[DFT-r2SCAN] Zr3Nb4N7 (space group Cm), neutral Zr vacancy (site 1 of 3), 42-atom cell: density of states within about 0.4 eV of the Fermi energy = 0.227 states/eV per atom
[HSEsol] corundum-type V2O3 (space group R-3c), Li substituting for V, 1 in 16: density of states within about 0.4 eV of the Fermi energy = 0.034 states/eV per atom, spin polarization P close to the Fermi level = 100 %, total magnetic moment per cell = 28 μB, highest spin moment of any atom = 1.659 μB